- (110)Ge/GeO$_{2}$ structure, mean line of the regular Ge atoms inside the amorphous GeO2 in a stack: HSE06 ΔSCF (remark: one small model of the interface; includes this model's interface dipole) difference of the Ge 2p binding energy from that of gaseous GeH4 (the solid's counted from the valence band maximum of Ge, and the gas's from the vacuum level) -5.31 eV
- SiO$_{2}$/Si$_{0.5}$Ge$_{0.5}$(001) system with the in-plane lattice parameter fixed to that of Si, mean line of the regular Ge atoms inside the Si0.5Ge0.5 in a stack: PBEsol ΔSCF on HSE06 geometries (remark: one small model of the interface; the alloy is an ordered stand-in) difference of the Ge 2p binding energy from that of gaseous GeH4 (the solid's counted from the valence band maximum of Si0.5Ge0.5, and the gas's from the vacuum level) -7.35 eV